crystal; space group; theory; remark; net magnetic moment [μB/atom]
B2 C2 Tb1; P4/mbm; DFT-r2SCAN; 4f moments left out; 0.00
Mg1 O4 Ti2; R3m; DFT-r2SCAN; -; 0.00